Computed values

* Ti3MoCN (Imm2): PBE+rVV10L (remark: doubtful: it includes the strain energy of another functional's geometry) ΔEf -0.84 eV atom⁻¹
* rhombohedral dibismuth triselenide (R-3m), two-dimensional structure, 3 layers: PBE0@PBE ionization energy 5.95 eV